When hexagonal CoNbP (P$\bar{6}$2m, #189) is calculated with r²SCAN, the enthalpy of formation is -0.80 eV/atom.

We ran PBEsol on tetragonal Al$_6$MoNb (P4/mmm, #123) and found that its enthalpy of formation is -0.35 eV/atom.

We ran r2SCAN+D3(BJ) on monoclinic PbZr$_2$GeS$_6$Se$_2$ (Cm, #8) and found that its enthalpy of formation is -1.05 eV/atom.

When LaGa6 (P4/mmm) is calculated with PET-MAD-S 1.6 (machine-learned potential), the enthalpy of formation is -0.41 eV/atom.

We ran r²SCAN on Zr4RhGa (I422) and found that its enthalpy of formation is -0.56 eV/atom.

When tetragonal GaAgAu$_2$ (I4/mmm, #139) is calculated with MS2 (remark: doubtful: it includes the strain energy of another functional's geometry), the enthalpy of formation is -0.12 eV/atom.

We ran r²SCAN on tetragonal ZrIn$_2$MgN$_4$ (I$\bar{4}$2m, #121) and found that its enthalpy of formation is -0.75 eV/atom.

We ran MACE-MPA-0 (machine-learned potential) on Ta2BeCo3 (R-3m) and found that its enthalpy of formation is -0.27 eV/atom.

We ran PET-MAD-S 1.6 (machine-learned potential) on rhombohedral MoTi$_3$CN$_3$ (R3m, #160) and found that its enthalpy of formation is -1.44 eV/atom.

When triclinic ordered HgSi$_{0.5}$Ge$_{0.5}$P$_{0.5}$As$_{1.5}$ (P1, #1) is calculated with r²SCAN, the enthalpy of formation is -0.03 eV/atom.

When HfTiMoZn (F-43m) is calculated with r2SCAN+rVV10, the enthalpy of formation is -0.13 eV/atom.

We ran PBEsol on tetragonal NbTiSb (I4mm, #107) and found that its enthalpy of formation is -0.38 eV/atom.

We ran rVV10 on MgPbSSe (P-6m2) and found that its enthalpy of formation is -0.95 eV/atom.

We ran PBEsol on rhombohedral ordered K$_{0.5}$Na$_{0.5}$PbBr$_3$ (R3, #146) and found that its enthalpy of formation is -1.32 eV/atom.

We ran HSE06 on TiMo5Al2C4 (P3m1) (remark: doubtful: it includes the strain energy of another functional's geometry) and found that its enthalpy of formation is -0.19 eV/atom.

When tetragonal BeSrSi$_2$As$_4$ (I$\bar{4}$, #82) is calculated with r2SCAN+rVV10, the enthalpy of formation is -0.24 eV/atom.